Crystal & Symmetry & Case & Theory & Remark & Highest phonon wavenumber at q = 0 (without LO–TO splitting) [cm-1] \\
\hline
NiAs-type MoN & P63/mmc & +0.5% uniaxial strain along [0001] & GGA-PBEsol & without LO-TO splitting & 577 \\
Ga2TeSe & - & sheet, +1% biaxial strain in its plane & PET-OMat-S (machine-learned potential) & without LO-TO splitting & 274 \\
ordered Hg$_{0.25}$Zn$_{0.75}$S$_{0.5}$Se$_{0.5}$ & P3m1, #156 & - & GGA-PBEsol & without LO-TO splitting & 324 \\
Bi2FeAlO6 & Fm-3m & - & PET-OMat-S (machine-learned potential) & without LO-TO splitting & 760 \\